Simulation summary

| compound | space group | method | result | observed |
|---|---|---|---|---|
| K5AtCl4 | R-3m | HSE | calculated direct band gap 3.86 eV; calculated Eg (with SOC) 2.92 eV; calculated direct band gap with SOC 2.92 eV | - |
| Y2FeSbO7 | Imma | r2SCAN+U | elastic shear modulus 103 GPa; Young's modulus 260 GPa; Poisson's coefficient ν 0.27; mass density 5.79 g/cc; bulk modulus (K) 188 GPa; universal anisotropy 0.03 | Y2FeSbO7 (pyrochlore, Fd-3m): density 5.811 g/cm³ (powder, calculated from X-ray cell) |
| SrLaGa4 | Immm | r²SCAN | interband imaginary permittivity ε″ at 3 eV 13; interband imaginary permittivity ε″ at 5 eV 7.7 | - |
| rocksalt mercury polonide | - | r2SCAN+rVV10 | reflectivity at 450 nm 77 %; reflectivity at 550 nm 71 %; reflectivity at 633 nm 66 %; reflectivity at 650 nm 65 % | - |
| Na2Ni2TeO6 | C2/m | r2SCAN+U shifted to the HSE06 gap | refractive index at 589 nm normal to the ab plane 1.77; index of refraction along b at a wavelength of 589 nm 1.90; n (E ∥ a, λ = 589 nm) 1.90 | - |
| TlAgAcCl5 | C2/c | r2SCAN+rVV10 | average net Bader charge per Tl atom 0.76 e; average net Bader charge per Ag atom 0.59 e; average net Bader charge per Ac atom 2.26 e; average net Bader charge per Cl atom -0.72 e | - |
| CaPt2Cu3 | P6/mmm | r²SCAN | total DOS at the Fermi energy calculated with SOC 0.37 per eV per atom; SOC-corrected cohesive energy 4.43 eV atom⁻¹ | - |
| NaYTeSe | R3m | r2SCAN+rVV10 shifted to the HSE06 gap | no(589 nm) 2.82; RI at 589 nm (along c) 2.56 | - |